| compound | case | theory | remark | result |
|---|---|---|---|---|
| an isolated pair of neutral B and Ta atoms | lowest electronic state found, spin-unrestricted | scalar-relativistic CCSD(T) | less sure, as one determinant describes the pair poorly; unlike r2SCAN's | N↑ − N↓ at 1.3 Å separation 0.00; N↑ − N↓ at 1.4 Å separation 0.00 |
| the gas-phase reaction VO(NMe2)3 → V(O)H(NMe2)2 + MeN=CH2 | - | ωB97M(2)//PBE0-D3(BJ) | not checked against measurements | Δ‡H at 298 K (one step) 209.1 kJ mol⁻¹ |